First-principles data

SnGe (space group P-3m1), at 1 GPa by DFT (r2SCAN) (remark: without LO-TO splitting) => ω_max(Γ) 242 cm^-1
Al7P2As3Sb2 (space group R3m, #160) by DFT (r2SCAN) (remark: without LO-TO splitting) => ω_max(Γ) 450 cm^-1
Mg7In (space group Fm-3m, #225) by PET-MAD-S 1.6 (machine-learned potential) (remark: without LO-TO splitting) => ω_max(Γ) 261 cm^-1
In2Se (space group Cmcm), on the lattice of In2Te by PET-OMat-S (machine-learned potential) (remark: without LO-TO splitting) => ω_max(Γ) 102 cm^-1
HfSSe (space group P3m1, #156), at 1 GPa by rVV10 (remark: without LO-TO splitting) => ω_max(Γ) 314 cm^-1
Ti2NbSi2 (space group P4/mbm, #127), -3% uniaxial strain along [110] by DFT (PBEsol) (remark: without LO-TO splitting) => ω_max(Γ) 500 cm^-1
Sc2InGa2N5 (space group C2/m, #12) by DFT (r2SCAN) (remark: without LO-TO splitting) => ω_max(Γ) 671 cm^-1
Zn2Cd3SSe4 (space group Imm2), +0.75% biaxial strain in the (001) plane by DFT (r2SCAN) (remark: without LO-TO splitting) => ω_max(Γ) 283 cm^-1